Computed values

TaRuRh₂ [P4/mmm], neutral point defect Rh_Ta, 32-atom cell, from the pure elements
functional: SevenNet-0 (machine-learned potential)
ΔEf: 2.22 eV

(112̄0)-oriented SrNiTeO₆ surface [P312], 5.0 Å film
functional: hybrid DFT (HSE06)
largest local spin magnetic moment μ_spin: 0.894 μB

Ga2Al3As2Sb3 [R3m]
functional: PET-OMAD-S+D3(BJ) (machine-learned potential)
mean atomic volume: 25.6 Å3/atom

(100)-oriented Sn₄PSe₃ surface [I4/mmm], 14.5 Å film
functional: DFT (r2SCAN)
surface energy: 0.23 J m⁻²